DFT results

SrCuMnSe3 (space group P21/m); SevenNet-l3i5 (machine-learned potential) (remark: without LO-TO splitting); highest zone-center phonon: 213 cm-1
Mg$_2$LaZn$_2$ (space group I4/mmm, no. 139); PET-OMat-S (machine-learned potential) (remark: without LO-TO splitting); highest zone-center phonon: 263 cm-1
Zr$_3$RhNi$_2$Ga$_3$ (space group P$\bar{6}$2m, no. 189); GGA-PBEsol (remark: without LO-TO splitting); highest zone-center phonon: 243 cm-1
Y$_3$PtPd$_2$In$_3$ (space group P$\bar{6}$2m, no. 189); MACE-MPA-0 (machine-learned potential) (remark: without LO-TO splitting); highest zone-center phonon: 158 cm-1
NbWB (space group Cmcm); PET-OMAD-S (machine-learned potential) (remark: without LO-TO splitting); highest zone-center phonon: 588 cm-1
RbScTe$_2$ (space group R$\bar{3}$m, no. 166); GGA-PBEsol (remark: without LO-TO splitting); highest zone-center phonon: 234 cm-1
TaNb$_2$Al (space group P4/mmm, no. 123); GGA-PBEsol (remark: without LO-TO splitting); highest zone-center phonon: 308 cm-1
PtGaSi (space group P4/nmm, no. 129); GGA-PBEsol (remark: without LO-TO splitting); highest zone-center phonon: 317 cm-1
CdCo2F6 (space group P-31m); GGA-PBEsol (remark: without LO-TO splitting); highest zone-center phonon: 464 cm-1
NbMoPd$_4$ (space group Pmmm, no. 47); PET-MAD-S 1.6 (machine-learned potential) (remark: without LO-TO splitting); highest zone-center phonon: 218 cm-1
VB$_3$ (space group C2/m, no. 12); PET-OMat-S (machine-learned potential) (remark: without LO-TO splitting); highest zone-center phonon: 871 cm-1
Co$_2$Pt$_2$Ni$_3$ (space group I4/mmm, no. 139); PET-OMat-S (machine-learned potential) (remark: without LO-TO splitting); highest zone-center phonon: 257 cm-1
HgN$_2$ (space group C2/m, no. 12); r²SCAN (remark: without LO-TO splitting); highest zone-center phonon: 2405 cm-1
Co$_2$Ag (space group P$\bar{3}$m1, no. 164); MACE-MPA-0 (machine-learned potential) (remark: without LO-TO splitting); highest zone-center phonon: 229 cm-1
Tl$_2$HSBr (space group P2$_1$/m, no. 11); GGA-PBEsol (remark: without LO-TO splitting); highest zone-center phonon: 2481 cm-1
Ta$_2$PdAl$_3$ (space group P6$_3$/mmc, no. 194); EAM (force field) (remark: doubtful: it relaxed to a cell whose proportions differ from the given one's by over 8%; without LO-TO splitting); highest zone-center phonon: 425 cm-1